DFT results

1. Ca2Ge (dicalcium germanide) in P63/mmc: DFT-PBE density of states within about 0.2 eV of the Fermi level 0.093 states/eV per atom
2. ZnSiN2 (zinc silicon nitride) in P-6m2: DFT (LDA) density of states within about 0.2 eV of the Fermi level 0.272 states/eV per atom, mean Fermi velocity 5.080 10⁵ m/s
3. hexagonal rhenium diboride: r2SCAN+rVV10 density of states within about 0.2 eV of the Fermi level 0.193 states/eV per atom
4. rock-salt LaSe in Fm-3m, at 6 GPa: MS2 density of states within about 0.2 eV of the Fermi level 0.531 states/eV per atom, mean Fermi velocity 7.630 10⁵ m/s